We ran DD-r2SCAN on Cl on C's site next to interstitial H in 4H-SiC (space group P63mc) (on the hexagonal site of C, net spin 0 μB at charge 0 and 1 μB at charge -1) (remark: a lower electronic state was found; the carrier changes its orbital on the way; depends on the cell's size; such barriers missed their lab check, and real ones can be far lower) and found that its nonradiative electron capture barrier in the Marcus approximation, charge state 0 before capture is 0.02 eV and its nonradiative hole capture barrier in the Marcus approximation, charge state -1 before capture is 2.34 eV.
When Ti on Ga's site next to a vacancy of O in β-Ga2O3 (space group C2/m) (on the Ga site with 6 O neighbours at a mean 2.00 Å and the O site with 4 Ga neighbours at a mean 2.01 Å, net spin 1 μB at charge +2 and 0 μB at charge +1, in a metastable form at charge +1) is calculated with HISS (remark: one charge is never the lowest (negative U); it has rearranged away from the named sites; the pair isn't bound at some charges; the carrier changes its orbital on the way; one vibration describes it poorly; the host also self-traps holes; from an extrapolated curve; such barriers missed their lab check, and real ones can be far lower), the nonradiative hole capture barrier in the Marcus approximation, charge state +1 before capture is 0.13 eV.